transition-state theory on optB88-vdW//r2SCAN+rVV10 run on a-SiO2 with an OH site density of 4.1 sites/nm², reaction APTES → SiC9H23NO3(H)* (in which the surface's O-H bond parts, with what it took from the surface in brackets; APTES = (3-aminopropyl)triethoxysilane), 1.45 nm² cell, gas at 10 Pa (remark: r2SCAN+rVV10 missed its lab check on sticking probabilities; no saddle was found; one patch of a glass that a learned potential made; the product can fall back, so it assumes a further step that takes 1 s; the slab has a lower form) finished: log10 of the net rate per site in s⁻¹, ignoring competing reactions (150 °C) = 4.2, log10 of the net rate per site in s⁻¹, ignoring competing reactions (250 °C) = 3.1, log10 of the net rate per site in s⁻¹, ignoring competing reactions (350 °C) = -0.2, log10 of the net rate per site in s⁻¹, ignoring competing reactions (450 °C) = -2.6